Simulation summary

## dissociative electron capture by gaseous AsH(SiH₃) to give As(SiH₃)⁻ and atomic hydrogen
B2GP-PLYP-D3(BJ)//ωB97X-D3(BJ) results
remark: not checked against measurements
thermochemical threshold energy at 0 K: 1.34 eV

## the gas-phase dissociative electron attachment e⁻ + InH2(OH2) → InH(OH2) + H⁻
PBE0-D3(BJ)//ωB97X-D3(BJ) results
remark: not checked against measurements
thermochemical threshold energy at 0 K: 0.90 eV

## the gas-phase ion-pair formation e⁻ + HfCl(NMe2)2 → HfCl(NMe2)⁺ + NMe2⁻ + e⁻
B2GP-PLYP-D3(BJ)//ωB97X-D3(BJ) results
remark: not checked against measurements
thermochemical threshold energy at 0 K: 9.96 eV

## dissociative electron capture by gaseous BH₂F to give BH₂ + F⁻
CCSD(T)//ωB97X-D3(BJ) results
remark: not checked against measurements
thermochemical threshold energy at 0 K: 3.92 eV

## gas-phase dissociative ionization e⁻ + MoO2Cl(NEtMe) → MoO2(NEtMe) + Cl⁺ + 2 e⁻
ωB97M-V//ωB97X-D3(BJ) results
remark: not checked against measurements
thermochemical threshold energy at 0 K: 17.23 eV

## gas-phase dissociative ionization e⁻ + SiMe2(OMe) → SiMe(OMe)⁺ + CH3 + 2 e⁻
ωB97M-V//ωB97X-D3(BJ) results
remark: not checked against measurements
thermochemical threshold energy at 0 K: 10.00 eV

## gas-phase dissociative ionization e⁻ + AlH(OMe)2 → AlH(OMe)⁺ + OCH3 + 2 e⁻
B2GP-PLYP-D3(BJ)//ωB97X-D3(BJ) results
remark: not checked against measurements
thermochemical threshold energy at 0 K: 11.71 eV

## gas-phase dissociative electron attachment e⁻ + SiMe2(SMe) → SiMe(SMe) + CH3⁻
r2SCAN-D4//ωB97X-D3(BJ) results
remark: not checked against measurements
thermochemical threshold energy at 0 K: 2.33 eV

## the gas-phase dissociative ionization e⁻ + HNCO → CO⁺ + NH + 2 e⁻, parent molecule: isocyanic acid
ωB97M-V//ωB97X-D3(BJ) results
thermochemical threshold energy at 0 K: 17.96 eV

## gas-phase dissociative ionization e⁻ + Mo(NtBu) → Mo + NtBu⁺ (rearranged) + 2 e⁻
ωB97M-V//ωB97X-D3(BJ) results
remark: not checked against measurements; unsure, as CCSD(T) disagrees; a ground state's spin is unsure
thermochemical threshold energy at 0 K: 9.34 eV

## GeCl⁺ + NH₂ + 2e⁻ channel in electron ionization of gas-phase GeCl(NH₂)
B2GP-PLYP-D3(BJ)//ωB97X-D3(BJ) results
remark: not checked against measurements
thermochemical threshold energy at 0 K: 11.10 eV

## gas-phase dissociative ionization e⁻ + Zr(MeCp)2 → Zr(MeCp)⁺ + MeCp + 2 e⁻
PBE0-D3(BJ)//ωB97X-D3(BJ) results
remark: not checked against measurements
thermochemical threshold energy at 0 K: 10.01 eV

## the gas-phase dissociative ionization e⁻ + TeOCl2 → TeOCl + Cl⁺ + 2 e⁻
CCSD(T)//ωB97X-D3(BJ) results
remark: not checked against measurements
thermochemical threshold energy at 0 K: 15.54 eV

## the gas-phase dissociative electron attachment e⁻ + Se(SiH3) → Se⁻ + SiH3
r2SCAN-D4//ωB97X-D3(BJ) results
remark: not checked against measurements
thermochemical threshold energy at 0 K: 1.10 eV

## electron-impact ion-pair formation of Ni⁺ and S⁻ from gas-phase NiS
ωB97M-V//ωB97X-D3(BJ) results
remark: not checked against measurements
thermochemical threshold energy at 0 K: 8.71 eV

## gas-phase dissociative ionization e⁻ + GeMe3(CF3) → GeMe3⁺ + CF3 + 2 e⁻
PBE0-D3(BJ)//ωB97X-D3(BJ) results
remark: not checked against measurements
thermochemical threshold energy at 0 K: 9.63 eV

## dissociative electron attachment to gas-phase ZrF₄(C₂H₄) producing ZrF₄⁻ and C₂H₄
r2SCAN-D4//ωB97X-D3(BJ) results
remark: not checked against measurements
thermochemical threshold energy at 0 K: -0.25 eV

## dissociative ionization of gas-phase YHCl₂ by electron impact to give YHCl⁺ + Cl + 2e⁻
ωB97M-V//ωB97X-D3(BJ) results
remark: not checked against measurements
thermochemical threshold energy at 0 K: 11.76 eV

## gas-phase dissociative ionization e⁻ + AlCl3(NCMe) → AlCl3 + MeCN⁺ + 2 e⁻, NCMe: acetonitrile
CCSD(T)//ωB97X-D3(BJ) results
remark: not checked against measurements
thermochemical threshold energy at 0 K: 13.36 eV

## the gas-phase ion-pair formation e⁻ + SiHF3 → SiHF2⁺ + F⁻ + e⁻
PBE0-D3(BJ)//ωB97X-D3(BJ) results
remark: not checked against measurements
thermochemical threshold energy at 0 K: 12.01 eV

## gas-phase dissociative electron attachment e⁻ + SnCl4(PMe3) → SnCl3(PMe3)⁻ + Cl
r2SCAN-D4//ωB97X-D3(BJ) results
remark: not checked against measurements
thermochemical threshold energy at 0 K: 0.16 eV

## dissociative electron ionisation of an isolated InCl₂Br molecule giving neutral InClBr, Cl⁺ and 2 outgoing electrons
ωB97M-V//ωB97X-D3(BJ) results
remark: not checked against measurements
thermochemical threshold energy at 0 K: 16.66 eV

## gas-phase dissociative electron attachment e⁻ + Te(iPr)2 → Te(iPr)⁻ + iPr
B2GP-PLYP-D3(BJ)//ωB97X-D3(BJ) results
remark: not checked against measurements
thermochemical threshold energy at 0 K: 0.33 eV

## the gas-phase ion-pair formation e⁻ + GeH3(NMe2) → GeH3⁻ + NMe2⁺ + e⁻
ωB97M-V//ωB97X-D3(BJ) results
remark: not checked against measurements; a ground state's spin is unsure; the ion is taken intact, though it has a lower isomer
thermochemical threshold energy at 0 K: 10.17 eV

## the gas-phase dissociative electron attachment e⁻ + VBr3 → VBr2 + Br⁻
ωB97M-V//ωB97X-D3(BJ) results
remark: not checked against measurements
thermochemical threshold energy at 0 K: -0.59 eV

## gas-phase dissociative electron attachment e⁻ + RhCp(SMe2) → RhCp⁻ + Me2S
ωB97M-V//ωB97X-D3(BJ) results
remark: not checked against measurements; a ground state's spin is unsure
thermochemical threshold energy at 0 K: 0.71 eV

## gas-phase ion-pair formation e⁻ + SiF3(OEt) → SiF3⁻ + OEt⁺ (rearranged) + e⁻
ωB97M-V//ωB97X-D3(BJ) results
remark: not checked against measurements
thermochemical threshold energy at 0 K: 9.12 eV

## dissociative electron capture by gaseous TiH₂Cl₂ to give TiH₂Cl + Cl⁻
B2GP-PLYP-D3(BJ)//ωB97X-D3(BJ) results
remark: not checked against measurements
thermochemical threshold energy at 0 K: 0.92 eV

## the gas-phase dissociative ionization e⁻ + SiFBrI2 → SiFBrI + I⁺ + 2 e⁻
r2SCAN-D4//ωB97X-D3(BJ) results
remark: not checked against measurements
thermochemical threshold energy at 0 K: 13.31 eV

## dissociative electron ionisation of an isolated SiH₃(NiPr₂) molecule giving neutral SiH₂(NiPr₂), H⁺ and 2 outgoing electrons
ωB97M-V//ωB97X-D3(BJ) results
remark: not checked against measurements
thermochemical threshold energy at 0 K: 17.25 eV

## ion-pair production in the gas phase (e + OsO₂Cl → OsO₂⁺ + Cl⁻ + e)
B2GP-PLYP-D3(BJ)//ωB97X-D3(BJ) results
remark: not checked against measurements
thermochemical threshold energy at 0 K: 10.46 eV

## gas-phase ion-pair formation e⁻ + GaF3(thf) → GaF3⁻ + THF⁺ + e⁻, thf: tetrahydrofuran
PBE0-D3(BJ)//ωB97X-D3(BJ) results
remark: not checked against measurements
thermochemical threshold energy at 0 K: 8.55 eV